DFT results

| compound | system | functional | remark | result |
|---|---|---|---|---|
| gaseous Ir(dmae) | name: (2-dimethylaminoethoxo)iridium | ωB97M-V//ωB97X-D3(BJ) | not checked against measurements; a ground state's spin is unsure | adiabatic electron affinity Eea 0.58 eV; negative-ion vertical detachment energy 0.89 eV |
| gaseous Si(SiH3)F3 | name: trifluoro(silyl)silane | PBE0-D3(BJ)//ωB97X-D3(BJ) | not checked against measurements; the ion is at best metastable | adiabatic electron affinity Eea 0.10 eV; negative-ion vertical detachment energy 1.54 eV |
| gaseous Co(iPr-amd) | name: (N,N'-diisopropylacetamidinato)cobalt | ωB97M-V//ωB97X-D3(BJ) | not checked against measurements; a ground state's spin is unsure | adiabatic electron affinity Eea 0.41 eV; negative-ion vertical detachment energy 0.53 eV |
| gaseous CF3Cl | name: chlorotrifluoromethane | CCSD(T)//ωB97X-D3(BJ) | not checked against measurements | AEA (highly stretched anion) 0.32 eV |
| gaseous FeCl2(CO)3 | name: tricarbonyldichloroiron | B2GP-PLYP-D3(BJ)//ωB97X-D3(BJ) | not checked against measurements; a ground state's spin is unsure; spin-contaminated | adiabatic electron affinity Eea 2.76 eV |
| gaseous AlEtCl2 | name: dichloro(ethyl)aluminium | ωB97M-V//ωB97X-D3(BJ) | not checked against measurements | adiabatic electron affinity Eea 0.72 eV; negative-ion vertical detachment energy 1.79 eV |
| gaseous GaMe2(OH) | name: hydroxodimethylgallium | r2SCAN-D4//ωB97X-D3(BJ) | not checked against measurements; the ion is at best metastable | adiabatic electron affinity Eea 0.03 eV; negative-ion vertical detachment energy 0.85 eV |
| gaseous CHF2I | name: difluoroiodomethane | r2SCAN-D4//ωB97X-D3(BJ) | not checked against measurements | EA (adiabatic, anion made up of loosely associated fragments) 1.27 eV; anion VDE (anion is a weakly bound complex of fragments) 3.24 eV |